Calculated properties

With r2SCAN with HSE06 band edges, we obtain for aluminum incorporated on the magnesium sublattice (AlMg) in Ag₂MgSnS₄ (I4̄, no. 82) (remark: further charges may be stable) a unpaired electrons (charge +1) of 0.00 and a unpaired electrons (charge 0) of 1.